DFT results

crystal & system & theory & remark & result \\
\hline
Ga₂O₃ in the amorphous phase & O atom (bonded to 3 Ga; 2.88 Å from the defect) at interstitial H (charge -1; as H on metal; nearest metals Ga at 1.5 Å, Ga at 2.6 Å, Ga at 3.4 Å, Ga at 3.4 Å and Ga at 3.5 Å) & r2SCAN & such values missed their lab check; a learned potential made the glass; usually not the lowest form at this charge & ¹⁷O quadrupolar coupling constant C_Q 4.05 MHz; quadrupolar asymmetry parameter ηQ 0.59 \\
In₂O₃ in the amorphous phase & O atom (bonded to 3 In; 2.85 Å from the defect) at an O vacancy holding two H (charge +2; as one H on metal and a hydroxyl; the missing O was bonded to 4 In; nearest metals In at 2.0 Å, In at 2.3 Å, In at 2.4 Å, In at 2.9 Å and In at 4.0 Å) & r2SCAN & such values missed their lab check; a learned potential made the glass; the sign means little, as η is near 1 & ¹⁷O quadrupolar coupling constant C_Q 4.43 MHz; quadrupolar asymmetry parameter ηQ 0.97 \\
non-crystalline In–Ga–Zn oxide with [In]:[Ga]:[Zn] = 10:1:1 & O atom (bonded to 3 In; 3.06 Å from the defect) at an O vacancy holding one H (charge +1; as H on metal; the missing O was bonded to 2 In and 1 Ga; nearest metals Ga at 2.0 Å, In at 2.3 Å, In at 2.7 Å, Zn at 3.7 Å and Ga at 3.8 Å) & LAK on r²SCAN geometries & such values missed their lab check; a learned potential made the glass & ¹⁷O quadrupolar coupling constant C_Q 4.92 MHz \\
amorphous Ga-Zn oxide (Ga:Zn = 1:1) & O atom (bonded to 2 Ga and 1 Zn; 2.11 Å from the defect) at an O vacancy (charge +2; the missing O was bonded to 1 Ga and 3 Zn; nearest metals Ga at 2.1 Å, Zn at 2.7 Å, Zn at 2.8 Å, Zn at 2.9 Å and Ga at 3.2 Å) & HSE06 on r²SCAN geometries & such values missed their lab check; a learned potential made the glass; includes a lasting rearrangement of the glass & ¹⁷O quadrupolar coupling constant C_Q 4.72 MHz \\
non-crystalline In–Ga–Zn oxide with [In]:[Ga]:[Zn] = 3:2:1 & O atom (bonded to 2 Ga and 1 Zn; 3.32 Å from the defect) at interstitial H (charge +1; as a hydroxyl; nearest metals Zn at 2.4 Å, In at 2.5 Å, Zn at 2.5 Å, Ga at 2.6 Å and Zn at 2.7 Å) & LAK on r²SCAN geometries & such values missed their lab check; a learned potential made the glass & ¹⁷O quadrupolar coupling constant C_Q 5.51 MHz \\
amorphous gallium zinc oxide with an atomic Ga:Zn ratio of 5:1 & O atom (bonded to 3 Ga at 1.85 to 1.89 Å), sample 5, generated by quenching, no defect introduced & r2SCAN & such values missed their lab check; a learned potential made the glass & ¹⁷O quadrupolar coupling constant C_Q 5.54 MHz; quadrupolar asymmetry parameter ηQ 0.22 \\
amorphous gallium zinc oxide with an atomic Ga:Zn ratio of 1:2 & O atom (bonded to 4 Zn; 3.95 Å from the defect) at interstitial H (charge +1; as a hydroxyl; nearest metals Zn at 2.4 Å, Zn at 2.4 Å, Zn at 2.4 Å, Ga at 2.6 Å and Zn at 2.8 Å) & HSE06 on r²SCAN geometries & such values missed their lab check; a learned potential made the glass; includes a lasting rearrangement of the glass & ¹⁷O quadrupolar coupling constant C_Q 1.86 MHz \\
amorphous indium gallium oxide with an atomic In:Ga ratio of 1:2 & O atom (bonded to 3 Ga; 3.20 Å from the defect) at interstitial H (charge -1; as a hydroxyl; nearest metals Ga at 2.5 Å, Ga at 2.5 Å, Ga at 2.5 Å, Ga at 2.6 Å and In at 2.8 Å) & r2SCAN & such values missed their lab check; a learned potential made the glass; metals trap two of the electrons, and in HSE06 such forms are almost never as stable as charge +1; includes a lasting rearrangement of the glass & ¹⁷O quadrupolar coupling constant C_Q 7.05 MHz; quadrupolar asymmetry parameter ηQ 0.45 \\
amorphous In-Ga-Zn oxide (In:Ga:Zn = 1:3:6) & O atom (bonded to 1 Ga and 2 Zn; 2.77 Å from the defect) at an O vacancy (charge +2; the missing O was bonded to 1 Ga and 2 Zn; nearest metals Zn at 2.3 Å, Zn at 2.4 Å, Ga at 2.5 Å, Zn at 2.9 Å and Ga at 3.0 Å) & LAK on r²SCAN geometries & such values missed their lab check; a learned potential made the glass & ¹⁷O quadrupolar coupling constant C_Q 4.74 MHz \\
amorphous In-Ga-Zn oxide (In:Ga:Zn = 1:4:1) & O atom (bonded to 2 In and 1 Ga; to 2 In, 1 Ga and 1 Zn without the defect; 2.64 Å from the defect) at an O vacancy holding one H (charge +1; as H on metal; the missing O was bonded to 1 In and 2 Ga; nearest metals Ga at 1.8 Å, Ga at 1.9 Å, In at 2.4 Å, Ga at 3.2 Å and Ga at 3.5 Å) & HSE06 on r²SCAN geometries & such values missed their lab check; a learned potential made the glass & ¹⁷O quadrupolar coupling constant C_Q 5.01 MHz \\
amorphous indium gallium oxide with an atomic In:Ga ratio of 1:5 & O atom (bonded to 1 In and 2 Ga; 3.97 Å from the defect) at interstitial H (charge +1; as a hydroxyl; nearest metals Ga at 2.4 Å, Ga at 2.5 Å, Ga at 2.6 Å, In at 2.8 Å and Ga at 2.8 Å) & LAK on r²SCAN geometries & such values missed their lab check; a learned potential made the glass; the sign means little, as η is near 1 & ¹⁷O quadrupolar coupling constant C_Q -4.06 MHz \\
amorphous indium zinc oxide with an atomic In:Zn ratio of 1:3 & O atom (bonded to 4 Zn; 3.08 Å from the defect) at interstitial H (charge -1; as a hydroxyl; nearest metals Zn at 2.3 Å, Zn at 2.5 Å, Zn at 2.7 Å, In at 2.7 Å and In at 2.7 Å) & LAK on r²SCAN geometries & such values missed their lab check; a learned potential made the glass; it may ionize in a larger cell; metals trap two of the electrons, and in HSE06 such forms are almost never as stable as charge +1 & ¹⁷O quadrupolar coupling constant C_Q -1.89 MHz \\
amorphous indium zinc oxide with an atomic In:Zn ratio of 2:1 & O atom (bonded to 1 In and 3 Zn; to 1 In and 2 Zn without the defect; 3.22 Å from the defect) at interstitial H (charge -1; as H on metal; nearest metals Zn at 1.6 Å, Zn at 1.8 Å, Zn at 2.9 Å, In at 2.9 Å and In at 3.1 Å) & HSE06 on r²SCAN geometries & such values missed their lab check; a learned potential made the glass; usually not the lowest form at this charge & ¹⁷O quadrupolar coupling constant C_Q 2.39 MHz \\
amorphous indium gallium oxide with an atomic In:Ga ratio of 2:1 & O atom (bonded to 2 In and 2 Ga; to 1 In and 2 Ga without the defect; 3.25 Å from the defect) at an O vacancy holding one H (charge -1; as H on metal; the missing O was bonded to 2 In and 1 Ga; nearest metals Ga at 1.6 Å, In at 1.9 Å, In at 2.4 Å, In at 3.1 Å and Ga at 3.1 Å) & HSE06 on r²SCAN geometries & such values missed their lab check; a learned potential made the glass; metals trap two of the electrons, and in HSE06 such forms are almost never as stable as charge +1 & ¹⁷O quadrupolar coupling constant C_Q 2.37 MHz \\
non-crystalline In–Ga–Zn oxide with [In]:[Ga]:[Zn] = 2:1:3 & O atom (bonded to 2 In and 2 Zn; 4.00 Å from the defect) at an O vacancy holding one H (charge -1; as H on metal; the missing O was bonded to 2 In, 1 Ga and 1 Zn; nearest metals In at 1.8 Å, In at 2.2 Å, Ga at 2.4 Å, Zn at 2.8 Å and Zn at 3.4 Å) & LAK on r²SCAN geometries & such values missed their lab check; a learned potential made the glass; it may ionize in a larger cell; metals trap two of the electrons, and in HSE06 such forms are almost never as stable as charge +1; includes a lasting rearrangement of the glass & ¹⁷O quadrupolar coupling constant C_Q 3.54 MHz \\
amorphous gallium zinc oxide with an atomic Ga:Zn ratio of 2:1 & O atom (bonded to 1 Ga and 2 Zn; 3.45 Å from the defect) at an O vacancy (charge 0; the missing O was bonded to 2 Ga and 1 Zn; nearest metals Ga at 1.5 Å, Ga at 1.7 Å, Zn at 2.6 Å, Zn at 3.2 Å and Ga at 3.6 Å) & r2SCAN & such values missed their lab check; a learned potential made the glass & ¹⁷O quadrupolar coupling constant C_Q 4.97 MHz; quadrupolar asymmetry parameter ηQ 0.50 \\
amorphous In-Zn oxide (In:Zn = 1:2) & O atom (bonded to 1 In and 2 Zn; 3.76 Å from the defect) at an O vacancy (charge 0; the missing O was bonded to 5 Zn; nearest metals Zn at 1.7 Å, Zn at 1.8 Å, Zn at 2.0 Å, Zn at 2.1 Å and Zn at 2.5 Å) & r2SCAN & such values missed their lab check; a learned potential made the glass; it may ionize in a larger cell & ¹⁷O quadrupolar coupling constant C_Q 4.15 MHz; quadrupolar asymmetry parameter ηQ 0.72 \\
amorphous indium zinc oxide with an atomic In:Zn ratio of 1:5 & O atom (bonded to 1 In and 3 Zn; 3.47 Å from the defect) at an O vacancy (charge +2; the missing O was bonded to 3 In and 1 Zn; nearest metals In at 2.3 Å, In at 2.4 Å, In at 2.7 Å, Zn at 2.8 Å and Zn at 3.2 Å) & HSE06 on r²SCAN geometries & such values missed their lab check; a learned potential made the glass & ¹⁷O quadrupolar coupling constant C_Q -2.98 MHz \\
amorphous InGaZnO₄ generated with a cooling rate of 270 K/ps & O atom (bonded to 1 In and 2 Ga; 2.81 Å from the defect) at an O vacancy with one H 2.3 Å away (charge -1; as H on metal; the missing O was bonded to 2 In and 2 Zn; the metals nearest to the vacant site are Zn at 1.6 Å, In at 1.8 Å, Zn at 1.9 Å, In at 2.3 Å and Ga at 3.4 Å) & LAK on r²SCAN geometries & such values missed their lab check; a learned potential made the glass; it may ionize in a larger cell; metals trap two of the electrons, and in HSE06 such forms are almost never as stable as charge +1 & ¹⁷O quadrupolar coupling constant C_Q 3.75 MHz \\
amorphous indium gallium oxide with an atomic In:Ga ratio of 1:1 & O atom (bonded to 3 In; 3.82 Å from the defect) at an O vacancy holding one H (charge +1; as H on metal; the missing O was bonded to 1 In and 2 Ga; nearest metals Ga at 1.6 Å, In at 2.1 Å, Ga at 2.1 Å, In at 3.5 Å and Ga at 3.7 Å) & LAK on r²SCAN geometries & such values missed their lab check; a learned potential made the glass & ¹⁷O quadrupolar coupling constant C_Q 4.59 MHz \\
amorphous In-Ga-Zn oxide (In:Ga:Zn = 2:3:1) & O atom (bonded to 3 In; 2.81 Å from the defect) at an O vacancy (charge +2; the missing O was bonded to 4 In; nearest metals In at 2.2 Å, In at 2.4 Å, In at 2.6 Å, Ga at 2.7 Å and In at 2.8 Å) & r2SCAN & such values missed their lab check; a learned potential made the glass & ¹⁷O quadrupolar coupling constant C_Q 5.58 MHz; quadrupolar asymmetry parameter ηQ 0.13 \\
non-crystalline In–Ga–Zn oxide with [In]:[Ga]:[Zn] = 4:1:1 & O atom (bonded to 3 In and 1 Ga; 2.46 Å from the defect) at an O vacancy with one H 3.7 Å away (charge -1; as H on metal; the missing O was bonded to 4 In; the metals nearest to the vacant site are Ga at 1.7 Å, In at 1.7 Å, In at 1.8 Å, In at 3.2 Å and Zn at 3.6 Å) & HSE06 on r²SCAN geometries & such values missed their lab check; a learned potential made the glass; it may ionize in a larger cell; metals trap two of the electrons, and in HSE06 such forms are almost never as stable as charge +1 & ¹⁷O quadrupolar coupling constant C_Q 4.69 MHz \\
non-crystalline In–Ga–Zn oxide with [In]:[Ga]:[Zn] = 1:2:1 & O atom (bonded to 2 Ga and 1 Zn; 3.31 Å from the defect) at an O vacancy (charge 0; the missing O was bonded to 1 In and 2 Ga; nearest metals Ga at 1.4 Å, Ga at 1.5 Å, In at 3.3 Å, In at 3.4 Å and Ga at 3.5 Å) & HSE06 on r²SCAN geometries & such values missed their lab check; a learned potential made the glass; includes a lasting rearrangement of the glass & ¹⁷O quadrupolar coupling constant C_Q 4.29 MHz \\
amorphous In-Ga-Zn oxide (In:Ga:Zn = 5:1:6) & O atom (bonded to 4 Zn; 3.15 Å from the defect) at an O vacancy with one H 2.7 Å away (charge -1; as H on metal; the missing O was bonded to 1 In, 1 Ga and 1 Zn; the metals nearest to the vacant site are Ga at 1.6 Å, Zn at 1.7 Å, In at 2.3 Å, Zn at 3.2 Å and Zn at 3.7 Å) & r2SCAN & such values missed their lab check; a learned potential made the glass; it may ionize in a larger cell; metals trap two of the electrons, and in HSE06 such forms are almost never as stable as charge +1 & ¹⁷O quadrupolar coupling constant C_Q -2.74 MHz; quadrupolar asymmetry parameter ηQ 0.78 \\